Computed values

## CdSiN2 [I-42d, #122], -1.5% biaxial strain parallel to (001)
r2SCAN meta-GGA results
lattice strain perpendicular to the (001) planes: 2.043 %

## Au2LaGeSi [I4mm, #107]
SevenNet-l3i5 (machine-learned potential) results
remark: without LO-TO splitting
highest phonon wavenumber at q = 0 (without LO–TO splitting): 295 cm-1

## Ni3FeZr8 [P422, #89]
EAM (force field) results
bulk modulus K: 124 GPa

## BaSb2O6 [P4/mmm, #123], +2% (001) biaxial strain, out-of-plane dimension fixed
PET-OMAD-S (machine-learned potential) results
strain energy: 11.55 meV per atom
average in-plane stress (σ_xx + σ_yy)/2 (tensile > 0): 6.117 GPa

## ZnGaInO4 [R3m, #160], +1% biaxial strain parallel to (0001)
r2SCAN meta-GGA results
lattice thermal conductivity at 300 K, averaged over x, y and z: 20.77 W/m-K
phonon thermal conductivity perpendicular to the c-axis at 300 K: 22.21 W/m-K
lattice contribution to the c-axis thermal conductivity at 300 K: 17.90 W/m-K
mean κ_lat of the monoisotopic crystal at T = 300 K: 21.16 W/m-K

## Al2AgCuBr8 [C2, #5]
DD-RSH-CAM results
computed E_g: 6.2 eV

## MgTe [P4/nmm, #129]
HSE06+D3 results
remark: doubtful: two programs disagree under rev-vdW-DF2
length of lattice vector c: 5.563 angstrom

## SrBa2SO6 [Fm-3m, #225]
r2SCAN+D3(BJ)-ATM results
static ε_r: 15

## Hg3Mg2OTe4 [R3m, #160]
DFT (PBEsol) results
ΔH_f: -0.3 eV per atom

## hafnon (HfSiO4), +0.5% [001] uniaxial strain
HSE06 hybrid DFT results
unit cell dimension a: 6.581 angstrom
length of lattice vector c: 5.989 angstrom
density: 6.928 g/cm^3
average distance from each atom to its closest neighbor: 1.706 angstrom
minimum first-shell coordination distance d_min of Si: 1.623 angstrom
longest Si bond length in the first coordination shell: 1.623 angstrom
experiment: unstrained HfSiO4 (hafnon (zircon type), I41/amd): density = 6.97 g/cm³; unstrained HfSiO4 (zircon type (hafnon), I41/amd): a = 6.573 Å (synthetic)

## AgCuBeSiS4 [I-4, #82]
r2SCAN+D3(BJ) results
remark: doubtful
m_e*: 0.50 m₀

## Ag3CuNa2Cl6 [C2, #5], -3.6% (100) biaxial strain, out-of-plane dimension fixed
HSE06 hybrid DFT results
computed E_g: 2.7 eV